{"compound": "the third transition state in the aqueous cleavage of the Si-F bond of Si(OH)3-F by water (helped by NH4⁺)", "system": "3 further explicit waters, etchant at 1 mol/L, associative path; at this point: Si-F breaks and 2 H transfers", "method": "ωB97M-V/SMD//B3LYP-D4", "Wiberg bond index (WBI) for the Si-F bond to the departing group": 0.23, "central Si atomic charge (IAO) [e]": 1.91, "IAO atomic charge on the departing F atom [e]": -0.63}
{"compound": "amorphous InGaZnO4 of low density (4.75 g/cm³)", "system": "O atom (bonded to 1 In, 1 Ga and 1 Zn; 2.19 Å from the defect) at an O vacancy holding one H (charge -1; as H on metal; the missing O was bonded to 1 Ga and 3 Zn; nearest metals Ga at 1.7 Å, Zn at 1.8 Å, Zn at 2.1 Å, Ga at 3.7 Å and In at 3.7 Å)", "method": "HSE06 on r2SCAN geometries", "remark": "such values missed their lab check; a learned potential made the glass; it may ionize in a larger cell; metals trap two of the electrons, and in HSE06 such forms are almost never as stable as charge +1", "¹⁷O C_Q [MHz]": 5.08}
{"compound": "gas-phase protolysis Pt(CH3)2(cod) + HI → Pt(CH3)(cod)I + CH4", "system": "cod: 1,5-cyclooctadiene", "method": "transition-state theory with Eckart tunneling on r2SCAN-D4//ωB97X-D3(BJ)", "remark": "the same calculation in ωB97M-V missed its lab check on rates", "log10 k_HPL at 100 °C (k in cm³/molecule/s)": -15.2, "log10 k_HPL at 200 °C (k in cm³/molecule/s)": -15.0, "log10 k_HPL at 300 °C (k in cm³/molecule/s)": -14.8, "log10 k_HPL at 400 °C (k in cm³/molecule/s)": -14.7}
{"compound": "Al(hfac) adsorbed on Ru(0001)", "system": "hfac: hexafluoroacetylacetonate", "method": "RPBE//rev-vdW-DF2", "remark": "the same calculation in rev-vdW-DF2 missed its lab check", "formation energy relative to Al(s), H2O(g), CH4(g), HF(g) and H2(g) [eV]": 9.73}
{"compound": "appearance of Ga⁺ from gas-phase GaH under electron impact (co-products: H + 2 e⁻)", "method": "r2SCAN-D4//ωB97X-D3(BJ)", "remark": "not checked against measurements", "thermochemical threshold at 0 K [eV]": 8.90}
{"compound": "a regular O atom near the interface of amorphous Al2O3 on amorphous InGa3Zn2O8", "system": "1.2 Å into the amorphous Al2O3 from interface 2, total charge +1, reaction: O-H → H on another O, sought towards the channel's middle", "method": "r2SCAN meta-GGA", "remark": "one path at one site in one model; the products have a lower arrangement; not checked against measurements", "reverse barrier [eV]": 1.23, "total-energy change from initial to final state [eV]": -0.35}
{"compound": "coherently strained Al0.5Ga0.5N on GaN(0001)", "system": "model's 40 Ga atoms bonded to four N in the Al0.5Ga0.5N in a stack", "method": "PBEsol on HSE06 geometries", "remark": "atoms' shifts narrowly missed their lab check; one small model of the interface; the alloy is an ordered stand-in; includes this model's interface dipole", "average initial-state gallium 2p core-level binding energy shift with respect to the mean line position within the GaN [eV]": 0.11, "initial-state Ga 2p XPS shift (minimum, referenced to the average peak position inside the GaN) [eV]": 0.01, "maximum Ga 2p BE shift in the initial-state approximation, referenced to the mean BE inside the GaN [eV]": 0.20}
{"compound": "hydrogen interstitial (H_i) in the vicinity of the interface between HfO2/SiO2 and Si0.5Ge0.5(001) coherently strained to silicon", "system": "0.3 Å into the Si0.5Ge0.5 from interface 1, the upper (001) face of Si0.5Ge0.5 against SiO2, bonded to 1 Ge + 1 Si at charge +1, bonded to 1 Si at charge -1", "method": "HSE06 hybrid DFT", "remark": "one site in one model; a metastable level; a lower state of another sort isn't counted; this method missed its lab check; includes rebonding", "trap energy E_T − E_v in Si0.5Ge0.5 band-edge reference, vertical transition +1 → 0 [eV]": 0.82, "energy gained by relaxing the defect in charge state 0 from the geometry of charge state +1 [eV]": 0.39, "trap energy E_T − E_v in Si0.5Ge0.5 band-edge reference, vertical transition 0 → +1 [eV]": 0.01, "energy gained by relaxing the defect in charge state +1 from the geometry of charge state 0 [eV]": 0.42, "1D configuration coordinate offset ΔQ, charge states +1/0 [amu^½ Å]": 4.1}
{"compound": "wurtzite Zn0.67Mg0.33O containing 4.17 at.% strontium relative to total cations", "system": "stress-free, one quasi-random Zn30Mg16Sr2O48 cell", "method": "HSE06 hybrid DFT", "remark": "not checked against measurements", "square of the thickness-mode electromechanical coupling factor k_t [%]": 12.2}
{"compound": "the gas-phase dissociative electron attachment e⁻ + Pt(O2CH) → Pt⁻ + O2CH", "method": "B2GP-PLYP-D3(BJ)//ωB97X-D3(BJ)", "remark": "not checked against measurements", "thermochemical threshold at 0 K [eV]": 1.17}
{"compound": "monoclinic (P21/c) HfO2 with C on 3.12% of the cation sites", "system": "stress-free, one quasi-random Hf31CO64 cell", "method": "r2SCAN+rVV10", "⟨Z*⟩ of C [e]": 2.66, "⟨Z*⟩ of Hf [e]": 5.11, "⟨Z*⟩ of O [e]": -2.52}
{"compound": "amorphous Al2O3", "system": "reaction Al-O + NH3 → Al-NH2 + H-O of one molecule with one Al-O bond, at one 1.83 Å bond picked for a low transition state, with the attacked Al bonded to 5 O, and the leaving O to 3 Al at angles of 118° and 148° to the bond, before the molecule comes", "method": "r2SCAN+rVV10", "remark": "a learned potential made the glass", "net Bader charge of the aluminum atom under attack [e]": 2.51, "Bader charge q(O) of the leaving atom [e]": -1.66}
{"compound": "gas-phase reaction Al2(CH3CH(CH2)CH3)6 → 2 Al(CH3CH(CH2)CH3)3", "method": "r2SCAN+rVV10//PBE0-D3(BJ)", "remark": "not checked against measurements", "ΔH_d at 298 K (dissociation) [kJ mol⁻¹]": 79.6}
{"compound": "bare W(110) slab", "system": "reaction [C6H13S]* + MoCl5 → Cl* + [C6H13S]MoCl4 at a full inhibitor layer of hexanethiol (bound by HexSH → C6H13S* + ½ H2; 6.1 per nm²), 1.48 nm² cell", "method": "rev-vdW-DF2//r2SCAN+rVV10", "remark": "not checked against measurements; the top may be a constrained point on the way into the layer", "E_TS relative to the separated reactants [eV]": 3.06}
{"compound": "Si(100)-(2×1), with one H on each dimer atom", "system": "reaction HfCp2Me2 → Hf(C5H5)2Me* + Me* (opening one of the surface's Si-Si bonds; HfCp2Me2 = bis(cyclopentadienyl)dimethylhafnium), 1.18 nm² cell, gas at 10 Pa", "method": "transition-state theory on r2SCAN+rVV10", "remark": "this method missed its lab check on sticking probabilities; a lower path may exist; with estimated vibrations", "log10(net TOF / s⁻¹) at 150 °C, without competing reactions": -22.5, "log10(net TOF / s⁻¹) at 250 °C, without competing reactions": -18.6, "log10(net TOF / s⁻¹) at 350 °C, without competing reactions": -16.0, "log10(net TOF / s⁻¹) at 450 °C, without competing reactions": -14.1}
{"compound": "an adlayer of C6H6 on Si-terminated tetragonal MoSi2(112)", "system": "1.24 nm² cell", "method": "RPBE//rev-vdW-DF2", "remark": "not checked against measurements; the surface itself rearranges; a forced packing, past saturation", "integral adsorption energy per adsorbate at 3.2 nm⁻² (negative if bound) [eV]": 2.10}
{"compound": "beta-Si3N4", "space_group": "P63/m", "system": "Al on Si's site next to C on Si's site, charge 0, spin 1/2, about C1 symmetry, nucleus: N with 2 Si at 1.72 Å, with the most spin", "method": "HSE06 hybrid DFT", "spin-up minus spin-down p occupation in the atom's PAW sphere [electrons]": 0.494}
{"compound": "lone Cu adatom at a B-type step edge on the Cu(111) surface", "method": "transition-state theory on PBEsol with r2SCAN+rVV10's prefactor", "remark": "the same calculation in r2SCAN+rVV10 missed its lab check on barriers", "jump rate per path parallel to the step at its foot, 25 °C [s⁻¹]": 2.6e+06, "jump rate per path parallel to the step at its foot, 100 °C [s⁻¹]": 4.1e+07, "jump rate per path parallel to the step at its foot, 250 °C [s⁻¹]": 9.5e+08, "jump rate per path parallel to the step at its foot, 400 °C [s⁻¹]": 5.4e+09}
{"compound": "bixbyite indium(III) oxide", "system": "Co_{In}, charge 0, spin 2, on the In site with 6 O at a mean 2.18 Å, about S6 symmetry, nucleus: O with 4 In at 2.14 to 2.21 Å, 4.52 Å from the atom with the most spin, mean of 6 alike", "method": "HSE06 hybrid DFT", "smallest-magnitude principal value of the ¹⁷O hyperfine tensor [MHz]": -0.02, "oxygen-17 hyperfine interaction tensor eigenvalue with the middle absolute value [MHz]": -0.12, "oxygen-17 hyperfine interaction tensor eigenvalue farthest from zero [MHz]": -0.91, "A_iso^core(¹⁷O) [MHz]": 0.17}
{"compound": "rutile-phase TiO2", "system": "(101) film strained 50% of the way to the lattice of RhO2, space group P21/c", "method": "DFT (PBEsol)", "remark": "not checked against measurements", "E(strained) − E(stress-free) [meV per formula unit]": 4.5, "average biaxial stress (+ tensile, − compressive) [GPa]": -2.8, "in-plane film strain due to the basal lattice mismatch (positive if tensile) [%]": -1.37, "in-plane film strain due to the mismatch in c (positive if tensile) [%]": 2.39}
{"compound": "the aqueous equilibrium [HfCl3(OH)(H2O)2] ⇌ [HfCl3(OH)2(H2O)]⁻ + H⁺", "method": "LC-ωPBE-D3(BJ)/SMD//B3LYP-D4 with no outer waters and a literature proton hydration energy", "remark": "the same calculation in ωB97M-V/SMD missed its lab check; the method's mean absolute error on like measurements is 4.1 log units", "acidity constant pK_a at 25 °C": 2.2}
{"compound": "clean TiN (100) facet", "system": "reaction Ru(dmbd)(CO)3 → Ru(CO)3* + dmbd* (Ru(dmbd)(CO)3 = tricarbonyl(2,3-dimethylbutadiene)ruthenium) at a full inhibitor layer of butanal (bound by butanal → C4H7O* + ½ H2; 5.6 per nm²), 1.78 nm² cell, gas at 10 Pa", "method": "transition-state theory on optB88-vdW//r2SCAN+rVV10", "remark": "not checked against measurements; from a constrained structure, not a true saddle; the inhibitors move aside, over an unknown barrier; with estimated vibrations", "log10 of the forward rate constant from the adsorbed state (s⁻¹) at 250 °C": -41.9}
{"compound": "scandium trialuminide (Al3Sc)", "space_group": "Pm-3m", "system": "Cu_{Al}", "method": "LAK + defect scattering theory", "remark": "not checked against measurements", "residual resistivity per atomic percent in the dilute limit [μΩ cm per at.%]": 4.23}
{"compound": "β-ZrF4(100)", "system": "ligand transfer F* + CCl4 → Cl* + CFCl3, which hands Cl to a top Zr atom (originally bonded to 6 F), 1.54 nm² cell", "method": "HSE06-D3(BJ)//r2SCAN+rVV10", "remark": "r2SCAN+rVV10 missed its lab check on barriers", "activation energy from the adsorbed state [eV]": 0.64, "transition state energy with respect to the separated reactants [eV]": 0.17, "reverse reaction barrier with an intermediate as the initial state [eV]": 0.27, "overall activation barrier including product desorption (maximum energy increase from any state to a subsequent one) [eV]": 0.65}
{"compound": "SiOCN (amorphous, 11 at% H, model formula Si40O40N18C10H14)", "system": "reaction Si-O + H2 → Si-H + H-O of one molecule with one Si-O bond, at one 1.68 Å bond picked for a low transition state, with the attacked Si bonded to 2 O, 1 N and 1 C, and the leaving O to 2 Si at an angle of 153° to the bond", "method": "PBE0-D3(BJ) on r2SCAN+rVV10 geometries", "remark": "the same calculation in r2SCAN+rVV10 missed its lab check on reaction energies; the glass is a bond-switching model", "E(product) − E(empty glass) − E(free molecule) [eV]": 0.23}
{"compound": "ferroelectric orthorhombic hafnia", "system": "In_{i}, in the lowest form on its migration path", "method": "r2SCAN meta-GGA", "remark": "a rival form or path lies close; not checked against measurements", "minimum principal component of the elastic dipole tensor, charge state +1, Fermi level at the valence band maximum (positive for expansion) [eV]": 19.5, "second-largest principal value of the elastic dipole tensor P_ij at q = +1 with the Fermi level at the valence band edge (positive sign for expansion) [eV]": 29.8, "largest elastic dipole eigenvalue at charge +1, Fermi energy at the valence-band maximum (positive if the lattice expands) [eV]": 34.5}
{"compound": "aqueous cleavage of the Si-Si bond of SiH-Si under the dimer of a nine-atom cage cut from Si(100) and capped with H (a cluster model of silicon) by HF", "system": "3 further explicit waters, etchant at 1 mol/L, direct path with no adduct", "method": "PBE0-D3(BJ)/SMD//B3LYP-D4", "remark": "this method missed its lab check", "complexation free energy at 25 °C (reactant complex minus separated reactants) [kJ mol⁻¹]": 25.6, "G(intermediate) − G(separated reactants) at 25 °C (bond broken, new group on the center) [kJ mol⁻¹]": 115.1, "TS2 free energy vs. free reactants (2 H transfers, 25 °C) [kJ mol⁻¹]": 114.9, "Gibbs free energy of the product complex relative to the separated reactants at 25 °C [kJ mol⁻¹]": -7.4}
{"compound": "bare Mo(110) slab", "system": "reaction HfCl4 → HfCl3* + Cl*, 1.12 nm² cell, gas at 10 Pa", "method": "transition-state theory on r2SCAN+rVV10", "remark": "this method missed its lab check on sticking probabilities; an unconfirmed saddle; the product is barely a minimum; with estimated vibrations", "log k_b (base 10, backward reaction, s⁻¹) at 250 °C": 12.7}
{"compound": "amorphous In-Ga oxide (In:Ga = 1:5)", "system": "Ga atom (bonded to 4 O at 1.84 to 1.89 Å) (the lower in coupling of 2 such), defect-free, quenched sample 1", "method": "r2SCAN meta-GGA", "remark": "such values missed their lab check; a learned potential made the glass", "⁷¹Ga quadrupole coupling constant (C_Q) [MHz]": -3.6, "quadrupolar asymmetry": 0.87}
{"compound": "amorphous SiO2 of low density", "system": "reaction Si-O + HF → Si-F + H-O of one molecule with one Si-O bond, at one 1.62 Å bond picked as typical, with the attacked Si bonded to 4 O, and the leaving O to 2 Si at an angle of 129° to the bond", "method": "r2SCAN+rVV10", "remark": "not checked against measurements; the glass is a bond-switching model", "relative energy ΔE of the reactant complex (free gas + empty glass = 0) [eV]": -0.45}
{"compound": "Ca in place of Al at the 180° domain wall on (10-10) in wurtzite AlN", "system": "the zigzag inversion boundary IDB*, charge -1, one defect per 93 Å² of wall, wall moving held flat", "method": "PBEsol on r2SCAN+rVV10 geometries", "remark": "not checked against measurements", "intrinsic domain-wall motion barrier (no defect) for the same wall area [eV]": 2.868}
{"compound": "H-precovered Si(001)-(2×1), reaction site excepted, with one P atom in the subsurface directly under the site", "system": "reaction SiH2Cl2(g) → SiH2Cl* + Cl* (dissociative adsorption) at the two atoms of one dimer (bare Si and bare Si), 2.36 nm² cell", "method": "transition-state theory on HSE06-D3(BJ)//r2SCAN+rVV10", "remark": "r2SCAN+rVV10 missed its lab check on barriers; a lower path may exist; its electronic state is in doubt", "log10 of the rate coefficient in s⁻¹ for crossing the barrier out of the adsorbed state at 800 °C": 10.8, "log10 of the rate coefficient in s⁻¹ for crossing the barrier out of the adsorbed state at 1000 °C": 10.9}